Simulation summary

1. NaCd₄P₃ [R3̄m], electrons as charge carriers: HSE06 + SOC thermopower at 900 K for a doping level of 1e+18 cm⁻³ -347 μV/K, thermopower at 900 K for a doping level of 1e+19 cm⁻³ -204 μV/K, thermopower at 900 K for a doping level of 1e+20 cm⁻³ -123 μV/K
2. SmSF [P4/nmm], electrons as charge carriers: r2SCAN + SOC thermopower at 900 K for a doping level of 1e+18 cm⁻³ -531 μV/K, thermopower at 900 K for a doping level of 1e+19 cm⁻³ -334 μV/K, thermopower at 900 K for a doping level of 1e+20 cm⁻³ -152 μV/K
3. half-Heusler NbRuSb [F-43m], electrons: HSE06 + SOC thermopower at 900 K for a doping level of 1e+18 cm⁻³ -527 μV/K, thermopower at 900 K for a doping level of 1e+19 cm⁻³ -402 μV/K, thermopower at 900 K for a doping level of 1e+20 cm⁻³ -218 μV/K, thermopower at 900 K for a doping level of 1e+21 cm⁻³ -108 μV/K
4. Cd4ZnS5 [R3m], electrons: HSE06 + SOC thermopower at 900 K for a doping level of 1e+18 cm⁻³ -419 μV/K, thermopower at 900 K for a doping level of 1e+19 cm⁻³ -228 μV/K, thermopower at 900 K for a doping level of 1e+20 cm⁻³ -82 μV/K
5. Ba₃Sc₂F₁₂ [P4/mbm], electrons as charge carriers: r2SCAN + SOC (remark: The electrons are so heavy that they may hop rather than move in bands, which the calculation assumes) thermopower at 900 K for a doping level of 1e+18 cm⁻³ -842 μV/K, thermopower at 900 K for a doping level of 1e+19 cm⁻³ -644 μV/K, thermopower at 900 K for a doping level of 1e+20 cm⁻³ -446 μV/K, thermopower at 900 K for a doping level of 1e+21 cm⁻³ -247 μV/K
6. YRhTe [F4̄3m], electrons as charge carriers: HSE06 + SOC thermopower at 900 K for a doping level of 1e+18 cm⁻³ -526 μV/K, thermopower at 900 K for a doping level of 1e+19 cm⁻³ -445 μV/K, thermopower at 900 K for a doping level of 1e+20 cm⁻³ -271 μV/K, thermopower at 900 K for a doping level of 1e+21 cm⁻³ -117 μV/K
7. DyRh₃Si₂ [P6/mmm], electrons as charge carriers: r2SCAN + SOC (remark: The undoped crystal's own electrons and holes change the coefficient by 10 μV/K or more up to 10²¹ per cm³ at 300 K, up to 10²¹ at 600 K and up to 10²¹ at 900 K, and the second set's often at heavier doping and lower temperature too. Those values hang on the overlap, and on giving electrons and holes the same relaxation time) thermopower at 900 K for a doping level of 1e+18 cm⁻³ -6 μV/K, thermopower at 900 K for a doping level of 1e+19 cm⁻³ -6 μV/K, thermopower at 900 K for a doping level of 1e+20 cm⁻³ -6 μV/K, thermopower at 900 K for a doping level of 1e+21 cm⁻³ -8 μV/K
8. BiGeTe₃ [C2/m], electrons as charge carriers: HSE06 + SOC thermopower at 900 K for a doping level of 1e+18 cm⁻³ -41 μV/K, thermopower at 900 K for a doping level of 1e+19 cm⁻³ -44 μV/K, thermopower at 900 K for a doping level of 1e+20 cm⁻³ -71 μV/K, thermopower at 900 K for a doping level of 1e+21 cm⁻³ -53 μV/K